First-principles data

At the PBEsol level, Ni2In-type MnCoGe shows a lowest optical phonon at the zone centre (negative if imaginary) of 98.76 cm⁻¹.

According to r2SCAN, A-type Y2O3 (shear strain of +3.6% between the [0001] and [11-20] directions) has a mean distance to the nearest neighbour of 2.259 Å, a shortest distance from Y to its first shell of neighbours of 2.196 Å and a longest distance from Y to its first shell of neighbours of 2.621 Å.

According to LDA, V2SiMoC4 (P3m1) (remark: doubtful: it includes the strain energy of another functional's geometry) has a formation energy of 0.24 eV/atom.

According to PBEsol, rhombohedral Ba-Cu-Al compound BaCuAl2 (No. 166) (same cell size and shape as BaPtAl2) has a resistivity at 300 K of 36.2 μΩ cm.

According to r2SCAN, rhombohedral magnesium mercury oxide (MgHgO2) (No. 166) has a lattice constant a of 3.199 Å, a lattice constant c of 18.04 Å, a density of 8.002 g/cm³ and a mean distance to the nearest neighbour of 2.011 Å.

At the HSE06 level, cubic Cr-Ga compound CrGa (No. 198) (remark: not the ground state; doubtful) shows a calculated band gap of 0.00 eV.

At the r2SCAN+rVV10 level, 2H-WTe2 (+0.8% isotropic strain within the (0001) plane) shows a strain normal to the (0001) plane of -0.399 %.

At the PET-OMat-S (machine-learned potential) level, CaPbTi2O6 (Pmm2) (remark: without LO-TO splitting) shows a highest zone-center phonon of 765 cm-1.

At the optPBE-vdW level, rhombohedral Sc2SiGeSe6 (No. 146) shows a formation energy of -1.03 eV/atom.

At the r2SCAN level, orthorhombic zinc cadmium selenide (ZnCdSe2) (No. 26) shows a density of 5.434 g/cm³, a mean distance to the nearest neighbour of 2.504 Å, a lattice constant a of 4.140 Å, a lattice constant b of 7.253 Å, a lattice constant c of 6.833 Å and a mean distance from the Zn site to its 4 nearest neighbours of 2.467 Å.

At the r2SCAN level, BaAl2AgSi (I4mm) shows a resistivity from phonons at 300 K (in the basal plane) of 16.55 μΩ cm, a resistivity from phonons at 300 K (along c) of 165.1 μΩ cm, an electron-phonon coupling constant λ of 0.279 and an electrons' mean free path at 300 K of 11.96 nm.

According to r2SCAN, monoclinic SnSi2Ge2 (No. 8) (under 1.5 GPa pressure) has a lowest optical phonon at the zone centre (negative if imaginary) of 59.80 cm⁻¹.